Compound	Symmetry	Case	Functional	Remark	Result
4H-SiC	-	carbon-site tantalum (Ta<sub>C</sub>), polytype 4H, site C(k), defect charge +1, Ta off-site after relaxation, defect density 1e20 cm^-3, scattering by free carriers excluded, direction-averaged	r2SCAN + T-matrix and Boltzmann transport	this method missed its lab check on dopants that give free carriers; the defect's scattering is probably a little low	loss of lattice thermal conductivity (LTC) at 300 K 76 %; extra thermal resistivity at T = 300 K 7.6 m K/kW
alpha-Al<sub>2</sub>O<sub>3</sub>	R-3c	oxygen-site carbon (C<sub>O</sub>), 1E20 defects/cm3 of charge +4, C shifted off its lattice site (interstitial-like, adjacent vacancy), no phonon scattering by carriers, direction-averaged	PBEsol (partly with r2SCAN force constants) + T-matrix and Boltzmann transport	the same calculation in r2SCAN missed its lab check on dopants that give free carriers; the defect's scattering is probably a little low	loss of lattice thermal conductivity (LTC) at 300 K 35 %; extra thermal resistivity at T = 300 K 15 m K/kW
cubic In<sub>2</sub>O<sub>3</sub>	-	interstitial boron (B<sub>i</sub>), +3 charge state, 1 × 10²⁰ defects per cm³, excluding phonon scattering by free carriers	r2SCAN + T-matrix and Boltzmann transport	this method missed its lab check on dopants that give free carriers; the defect's scattering is probably a little low	loss of lattice thermal conductivity (LTC) at 300 K 27 %; extra thermal resistivity at T = 300 K 28 m K/kW
wurtzite BeO	P63mc	Cr on Be's site, charge -1, 5 unpaired electrons, no free-carrier scattering, 1e20 defects/cm³, averaged over directions	PBEsol (partly with r2SCAN force constants) + T-matrix and Boltzmann transport	the same calculation in r2SCAN missed its lab check on dopants that give free carriers; the defect's scattering is probably a little low; leaves out scattering by the defect's spin or reorientation	loss of lattice thermal conductivity (LTC) at 300 K 58 %; extra thermal resistivity at T = 300 K 3.7 m K/kW
c-BN	-	boron-site sodium (Na<sub>B</sub>), -2 charge state, 1 × 10²⁰ defects per cm³, excluding phonon scattering by free carriers	PBEsol (partly with r2SCAN force constants) + T-matrix and Boltzmann transport	the same calculation in r2SCAN missed its lab check on dopants that give free carriers; the defect's scattering is probably a little low	loss of lattice thermal conductivity (LTC) at 300 K 59 %; extra thermal resistivity at T = 300 K 1.7 m K/kW
GaP	-	phosphorus-site hydrogen (H<sub>P</sub>), neutral, off-site H, vacancy–interstitial-like, defect concentration 1×10²⁰ cm⁻³	HSE06 (partly with r2SCAN force constants) + T-matrix and Boltzmann transport	the same calculation in r2SCAN missed its lab check	loss of lattice thermal conductivity (LTC) at 300 K 71 %; extra thermal resistivity at T = 300 K 22 m K/kW
cubic diamond (C)	-	substitutional palladium atom (Pd<sub>C</sub>), defect density 1e20 cm-3, -1 charge state, 3 unpaired spins, electron-phonon scattering not included	HSE06 (partly with r2SCAN force constants) + T-matrix and Boltzmann transport	the same calculation in r2SCAN missed its lab check on dopants that give free carriers; leaves out scattering by the defect's spin or reorientation; from a small supercell, whose images affect the defect strongly	loss of lattice thermal conductivity (LTC) at 300 K 79 %; extra thermal resistivity at T = 300 K 1.4 m K/kW
cubic BAs	F-43m	boron-site silicon (Si<sub>B</sub>), +1 charge state, 1 × 10²⁰ defects per cm³, excluding phonon scattering by free carriers	r2SCAN + T-matrix and Boltzmann transport	this method missed its lab check on dopants that give free carriers	loss of lattice thermal conductivity (LTC) at 300 K 79 %; extra thermal resistivity at T = 300 K 2.6 m K/kW
baddeleyite-type HfO<sub>2</sub>	-	hafnium-site titanium (Ti<sub>Hf</sub>), charge state 0, defect concentration 1×10²⁰ cm⁻³, orientational average	PBEsol (partly with r2SCAN force constants) + T-matrix and Boltzmann transport	the same calculation in r2SCAN missed its lab check; the host's anharmonic force constants fit less well than usual	loss of lattice thermal conductivity (LTC) at 300 K 6.7 %; extra thermal resistivity at T = 300 K 5.5 m K/kW
zinc-blende BP	-	phosphorus-site hydrogen (H<sub>P</sub>), 1 x 10^20 uncharged defects per cm³, hydrogen relaxed away from the ideal site	HSE06 (partly with r2SCAN force constants) + T-matrix and Boltzmann transport	the same calculation in r2SCAN missed its lab check; from a small supercell, whose images affect the defect strongly	loss of lattice thermal conductivity (LTC) at 300 K 70 %; extra thermal resistivity at T = 300 K 4.4 m K/kW
InAs	-	indium-site hafnium (Hf<sub>In</sub>), +1 charge state, 1 × 10²⁰ defects per cm³, excluding phonon scattering by free carriers	HSE06 (partly with r2SCAN force constants) + T-matrix and Boltzmann transport	the same calculation in r2SCAN missed its lab check on dopants that give free carriers; the defect's scattering is probably a little low	loss of lattice thermal conductivity (LTC) at 300 K 36 %; extra thermal resistivity at T = 300 K 21 m K/kW
beta-Ga2O3	C2/m	As on O's site, threefold (two tetrahedral Ga neighbors) O site, charge -1, As relaxed off the site, no free-carrier scattering, 1e20 defects/cm³, averaged over directions	r2SCAN + T-matrix and Boltzmann transport	this method missed its lab check on dopants that give free carriers; the defect's scattering is probably a little low; probably a little high, from the phonon mesh	loss of lattice thermal conductivity (LTC) at 300 K 27 %; extra thermal resistivity at T = 300 K 19 m K/kW
AlSb	F-43m	B on Al's site, neutral, 1e20 defects/cm³	PBEsol (partly with r2SCAN force constants) + T-matrix and Boltzmann transport	the same calculation in r2SCAN missed its lab check	loss of lattice thermal conductivity (LTC) at 300 K 32 %; extra thermal resistivity at T = 300 K 12 m K/kW
β-Si3N4	P63/m	Sn on Si's site, neutral, 1e20 defects/cm³, averaged over directions	PBEsol (partly with r2SCAN force constants) + T-matrix and Boltzmann transport	the same calculation in r2SCAN missed its lab check; may not be converged in the phonon mesh; this method makes the pure crystal's conductivity far too high; a defect's relative effect may be much too large	loss of lattice thermal conductivity (LTC) at 300 K 64 %
ZnInGaO<sub>4</sub>	R3m	gallium-site magnesium (Mg<sub>Ga</sub>), ordered structure, charge state -1, phonon-carrier scattering neglected, defect concentration 1×10²⁰ cm⁻³, directionally averaged	HSE06 (partly with r2SCAN force constants) + T-matrix and Boltzmann transport	the same calculation in r2SCAN missed its lab check on dopants that give free carriers; the defect's scattering is probably a little low; the real, disordered material conducts heat much less well; probably a little high, from the phonon mesh	loss of lattice thermal conductivity (LTC) at 300 K 4.1 %; extra thermal resistivity at T = 300 K 1.7 m K/kW
AlAs	-	interstitial oxygen (O<sub>i</sub>), uncharged defects, concentration 1×10^20 cm^-3	r2SCAN + T-matrix and Boltzmann transport	this method missed its lab check; rough, as an atom is too loosely held to be harmonic	loss of lattice thermal conductivity (LTC) at 300 K 55 %; extra thermal resistivity at T = 300 K 12 m K/kW